compound & symmetry & system & method & remark & result & experiment \\
\hline
Ta2Co5NiAl4 & I4/mmm & - & WC & - & density of states within about 0.4 eV of the Fermi level 0.595 states/eV per atom & - \\
MgIrAgIn & P-43m & - & DFT-LDA & - & density of states within about 0.4 eV of the Fermi level 0.371 states/eV per atom & - \\
PbNb6S16 & Amm2 & at a pressure of 2 GPa & r²SCAN+SOC & - & density of states within about 0.4 eV of the Fermi level 0.270 states/eV per atom & - \\
Ti4S2Se5Te & P3m1 & in the unit cell of Hf4S2Se5Te & rev-vdW-DF2 & doubtful: the average over energy may be far from the value at the Fermi level itself, and can even change the other way & density of states within about 0.4 eV of the Fermi level 0.556 states/eV per atom & - \\
NbCo6Ti5 & Cmmm & at a pressure of 8 GPa & mBEEF & doubtful: the average over energy may be far from the value at the Fermi level itself, and can even change the other way & density of states within about 0.4 eV of the Fermi level 0.655 states/eV per atom & - \\
Co2AlSi & Fm-3m & spin-restricted & DFT-LDA & - & density of states within about 0.4 eV of the Fermi level 0.744 states/eV per atom; energy relative to the ferromagnetic start 14.60 meV per Co atom & - \\
NpCo2 & R-3m & - & DFT-LDA & - & density of states within about 0.4 eV of the Fermi level 2.054 states/eV per atom; largest spin moment on one atom 1.515 μB & NpCo2 (cubic Laves phase (MgCu2 type), Fd-3m): ordered moment 0.5 μB (for Np, neutron diffraction or Mössbauer) \\
MnFe14Si & Cmmm & - & GGA-PBEsol & - & density of states within about 0.4 eV of the Fermi level 1.017 states/eV per atom; spin polarisation near the Fermi level 27.29 %; largest spin moment on one atom 2.247 μB & - \\